At the PBEsol level, a (100) superlattice of rutile TiO2 and ZrO2 (3 and 3 cation planes in turn, stress-free, space group P2, the ideal rutile cell's axes) (remark: the same calculation in PBEsol on the r2SCAN+rVV10 structure missed its lab check) shows an optical permittivity along a of 5.79, an optical permittivity along b of 5.89 and an optical permittivity along c of 6.17.

According to LAK on r2SCAN geometries, an O atom (bonded to 3 In and 1 Ga; to 2 In and 1 Ga without the defect; 2.56 Å from the defect) at an O vacancy (charge +2; the missing O was bonded to 1 In and 2 Ga; nearest metals In at 2.0 Å, Ga at 2.6 Å, Ga at 2.7 Å, Zn at 3.1 Å and Zn at 3.3 Å) in amorphous indium gallium zinc oxide with an atomic ratio of In:Ga:Zn = 2:1:1 (remark: such values missed their lab check; a learned potential made the glass) has a quadrupole coupling C_Q of ¹⁷O of 2.73 MHz.

According to r2SCAN+rVV10, TiO2 in its rutile form ((111) film at +1% biaxial strain, space group C2/c) (remark: not checked against measurements; its symmetry isn't settled) has a strain energy relative to the stress-free cell of 8.0 meV per formula unit and a mean in-plane stress (positive if tensile) of 3.8 GPa.

According to r2SCAN, Vac_Ga in IGZO (#10) (with its cations ordered, net spin 1 μB at charge 0 and 0 μB at charge -1) (remark: one charge is never the lowest (negative U); the same atoms are lower as another defect; the spin is unsure; such energies were too low in their lab check) has a vertical photoionization energy (electron release from charge -1) of 1.67 eV and a vertical emission energy if radiative (hole capture at charge -1) of 0.13 eV.